Computed values

According to DFT-r2SCAN, ZrTaOs (Imma) has a mean atoms-in-molecules (AIM) basin volume for Zr of 14.5 Å³, a mean atoms-in-molecules (AIM) basin volume for Ta of 17.2 Å³ and a mean atoms-in-molecules (AIM) basin volume for Os of 23.6 Å³.
According to DFT-r2SCAN, MgRh₃In₂ (P3̄m1, trigonal) has a mean atoms-in-molecules (AIM) basin volume for Mg of 5.3 Å³, a mean atoms-in-molecules (AIM) basin volume for Rh of 19.8 Å³ and a mean atoms-in-molecules (AIM) basin volume for In of 15.3 Å³.
At the r2SCAN+U level, CaMg₁₄NiO₁₆ (Pmmm, orthorhombic) shows a mean atoms-in-molecules (AIM) basin volume for Ca of 9.6 Å³, a mean atoms-in-molecules (AIM) basin volume for Mg of 4.5 Å³, a mean atoms-in-molecules (AIM) basin volume for Ni of 8.7 Å³ and a mean atoms-in-molecules (AIM) basin volume for O of 14.1 Å³.
At the DFT-r2SCAN level, Zr4Pd7Ga6 (Im-3m) shows a mean atoms-in-molecules (AIM) basin volume for Zr of 14.3 Å³, a mean atoms-in-molecules (AIM) basin volume for Pd of 18.9 Å³ and a mean atoms-in-molecules (AIM) basin volume for Ga of 15.5 Å³.
According to DFT-r2SCAN, NiPt₅Cu₆ (Immm, orthorhombic) has a mean atoms-in-molecules (AIM) basin volume for Ni of 11.1 Å³, a mean atoms-in-molecules (AIM) basin volume for Pt of 17.0 Å³ and a mean atoms-in-molecules (AIM) basin volume for Cu of 10.3 Å³.
At the r2SCAN+rVV10 level, SbP₂ (C2/m, monoclinic) shows a mean atoms-in-molecules (AIM) basin volume for Sb of 26.4 Å³ and a mean atoms-in-molecules (AIM) basin volume for P of 22.7 Å³.
According to DFT-r2SCAN, RhPtGe₂ (Pmc2₁, orthorhombic) has a mean atoms-in-molecules (AIM) basin volume for Rh of 16.4 Å³, a mean atoms-in-molecules (AIM) basin volume for Pt of 19.2 Å³ and a mean atoms-in-molecules (AIM) basin volume for Ge of 13.7 Å³.
According to DFT-r2SCAN, Pb2In2Si2O9 (Pna21) has a mean atoms-in-molecules (AIM) basin volume for Pb of 25.2 Å³, a mean atoms-in-molecules (AIM) basin volume for In of 11.7 Å³, a mean atoms-in-molecules (AIM) basin volume for Si of 2.8 Å³ and a mean atoms-in-molecules (AIM) basin volume for O of 15.1 Å³.
At the r2SCAN+rVV10 level, C14H12F2N6O2S (P-1) shows a mean atoms-in-molecules (AIM) basin volume for C of 9.3 Å³, a mean atoms-in-molecules (AIM) basin volume for H of 5.8 Å³, a mean atoms-in-molecules (AIM) basin volume for O of 17.4 Å³, a mean atoms-in-molecules (AIM) basin volume for N of 15.4 Å³, a mean atoms-in-molecules (AIM) basin volume for S of 5.5 Å³ and a mean atoms-in-molecules (AIM) basin volume for F of 15.7 Å³.
At the DFT-r2SCAN level, ScZr2Sb (Cmcm) shows a mean atoms-in-molecules (AIM) basin volume for Sc of 13.6 Å³, a mean atoms-in-molecules (AIM) basin volume for Zr of 21.1 Å³ and a mean atoms-in-molecules (AIM) basin volume for Sb of 38.2 Å³.
At the DFT-r2SCAN level, Rh₂AgZn₉ (P4/mmm, tetragonal) shows a mean atoms-in-molecules (AIM) basin volume for Rh of 17.5 Å³, a mean atoms-in-molecules (AIM) basin volume for Ag of 17.5 Å³ and a mean atoms-in-molecules (AIM) basin volume for Zn of 12.7 Å³.
According to DFT-r2SCAN, ThNiAs (I4₁md, tetragonal) has a mean atoms-in-molecules (AIM) basin volume for Th of 22.2 Å³, a mean atoms-in-molecules (AIM) basin volume for Ni of 15.6 Å³ and a mean atoms-in-molecules (AIM) basin volume for As of 21.2 Å³.
At the DFT-r2SCAN level, ScCoSn₄ (I4/mcm, tetragonal) shows a mean atoms-in-molecules (AIM) basin volume for Sc of 12.8 Å³, a mean atoms-in-molecules (AIM) basin volume for Co of 14.7 Å³ and a mean atoms-in-molecules (AIM) basin volume for Sn of 25.8 Å³.
According to DFT-r2SCAN, Ca2Pd (P-62m) has a mean atoms-in-molecules (AIM) basin volume for Ca of 16.8 Å³ and a mean atoms-in-molecules (AIM) basin volume for Pd of 47.2 Å³.
According to DFT-r2SCAN, Sr₂ReO₃N (Cmcm, orthorhombic) has a mean atoms-in-molecules (AIM) basin volume for Sr of 16.3 Å³, a mean atoms-in-molecules (AIM) basin volume for Re of 10.4 Å³, a mean atoms-in-molecules (AIM) basin volume for O of 14.2 Å³ and a mean atoms-in-molecules (AIM) basin volume for N of 11.4 Å³.
At the DFT-r2SCAN level, ScPt2In2 (Pmmn) shows a mean atoms-in-molecules (AIM) basin volume for Sc of 10.8 Å³, a mean atoms-in-molecules (AIM) basin volume for Pt of 25.4 Å³ and a mean atoms-in-molecules (AIM) basin volume for In of 19.6 Å³.